Crystal	Space group	Functional	Shear modulus μ [GPa]	E-modulus [GPa]
BaLi2Mg6O20Ti6	No. 148	r2SCAN+U	65	167
C7La	No. 12	r2SCAN+D4	81	203
Ca2Pd6B	Fm-3m	r²SCAN	48	129
CeGdSb2	No. 166	r²SCAN	36	88
Mo15O47Pt	No. 1	r²SCAN	36	77
BaTi2O5	Pnma	r²SCAN	30	77
NiPtSi2	No. 11	r²SCAN	86	225
AlGaO12W3	No. 198	r²SCAN	40	100
Pd37Se30	Pm-3m	r²SCAN	33	90
Ca6IrGa2	P-62m	r²SCAN	19	48
Na9Al3Sb2As4	Ibam	r2SCAN+rVV10	13	33
Cr2Ni8O11	No. 2	r2SCAN+U	102	261
lanthanum dialuminide (LaAl2)	No. 191	r²SCAN	49	116
GeP3RbSiSn	No. 12	r2SCAN+rVV10	15	37
S14Se12Ti13	No. 164	r2SCAN+rVV10	27	66
HfLuN2	No. 141	r²SCAN	179	429
La4Cu3Si3HI	P3m1	r²SCAN	41	103
HfN2Y	No. 166	r²SCAN	158	382
InAl4Sb5	Imm2	r2SCAN+rVV10	30	76
N5Zr8	No. 115	r²SCAN	86	224
AlLiRe2	No. 99	PBEsol	113	278
zinc fluoroberyllate (ZnBeF4)	No. 62	r²SCAN	31	79
Pt2Te	No. 194	r²SCAN	48	132
MgMnGa2	P4/mmm	r²SCAN	38	97